Calculated properties

At the DFT-HSE06 level, RuSi [Fm-3m] (remark: doubtful: it includes the strain energy of another functional's geometry) shows an energy difference ΔE with respect to the P4/nmm phase of 582.5 meV per atom.